formula & case & theory & remark & A$_{iso}$(¹³⁹La) [MHz] & lanthanum-139 axial hyperfine parameter b (with A∥ = a + 2b) [MHz] \\
\hline
A-lanthanum oxide & oxygen-site vacancy neighboring a zirconium atom occupying a lanthanum lattice site, charge 0, spin 1/2, on the O site with 4 La at a mean 2.39 Å, about Cs symmetry, nucleus: La with 6 O at 2.34 to 2.78 Å, 3.76 Å from the atom with the most spin & DD-PBE0 on HSE06 geometries & hardly checked against measurements for such a metal; this charge is never the stable one; the orbital term is left out, and may be large; the isotropic part lacks core polarization & 91.0 & 12.3 \\